Calculated properties

| Formula | Space group | System | Theory | Remark | Result |
|---|---|---|---|---|---|
| Ta$_{2}$Pd$_{4}$Au$_{3}$ | C2/m | (001) surface, 16.3 Å film | HSE06 | doubtful: it includes the strain energy of another functional's geometry | surface energy γ 1.69 J/m2 |
| Hf$_{2}$VTe$_{6}$ | P-1 | - | HSE06 | - | D(E) averaged from about 0.4 eV below to about 0.4 eV above E$_{F}$ 0.212 states/eV per atom; spin polarization P close to the Fermi level 16.13 %; largest local magnetic moment (spin contribution) 2.042 μB |